When Nd3BeAlS7 in P63 is calculated with DD-r²SCANH (remark: 4f levels left out), the E_g^dir − E_g (DD-r2SCANH) is 0.21 eV.
We ran r2SCAN on Mo4N5 in P63mc and found that its compression modulus is 362 GPa.
When La3GeTe2 in I4/mmm is calculated with r2SCAN, the volume per atom is 33.4 Å3/atom.
When Li3SbTe3 in Pna21 is calculated with HSE06, the calculated E_g^dir is 2.18 eV and the calculated E_g (with SOC) is 1.94 eV.
We ran r2SCAN on Sr2PdSe in R-3m and found that its compression modulus is 41 GPa.
When MgTi5Al4 in P4/m is calculated with r2SCAN, the maximum local magnetic moment is 0.84 μ_B, the net magnetization is 0.00 T, the absolute spin polarisation at the Fermi level is 0.00 % and the ferromagnetic stabilization energy relative to the lowest competing magnetic order is -8 meV per magnetic atom.
We ran HSE06 on ordered Sn0.2Ge0.4Si0.4 in C2/m and found that its calculated E_g^dir is 0.31 eV and its calculated E_g (with SOC) is 0.24 eV.
We ran r²SCAN+rVV10 on a V_Cu⁰ center in KCuHfTe2S in Cmcm and found that its change in total supercell magnetisation on introducing a vacancy is 0.00 μ_B.
We ran r²SCAN+rVV10 on HfSe2S (102) in P21/m and found that its surface energy γ is 0.33 J m-2.
We ran r²SCAN+rVV10 on Mg4PoSe3 in R3m and found that its heat of formation is -1.24 eV per atom.
We ran RPBE on RhIrP (111) in Fm-3m (remark: on (111), nearest to Ir) and found that its dissociative adsorption barrier of gas-phase H2 (RPBE) is 0.15 eV, its RPBE energy of the H2 dissociation transition state relative to the gas-phase molecule and clean surface is 0.15 eV and its RPBE energy of H2 fragments coadsorbed on neighboring sites is -0.35 eV.
We ran r2SCAN on V9S16 in C2/m and found that its volume per atom is 22.3 Å3/atom.